Compound; Case; Theory; Remark; E(slab with both reactants co-adsorbed) − E(slab) − ΣE(isolated molecules) [eV]; Reaction energy from separated reactants to separated products [eV]; ΔE (separated reactants → adsorbed products) [eV]; Energy required to desorb the volatile reaction product [eV]
a-SiO2 with 4.1 F atoms/nm²; "etch step (*O)2SiF2 + HF(g) + NH3(g) → (*O)SiF3 + *OH + NH3(g) (HF breaking the Si-O back bond, with NH3 as the proton's relay; once the site has reacted with 1 HF), 1.45 nm² slab cell, reaction at the Si with starting bonds of 1.56 and 1.57 Å to F and 1.60 and 1.60 Å to O, of which the 1.60 Å one is cleaved"; RPBE//r2SCAN+rVV10; "not checked against measurements; one patch of a glass that a learned potential made; one site of one small amorphous model; the surface is metastable, as it has a lower form"; -0.41; -0.23; -0.40; 0.17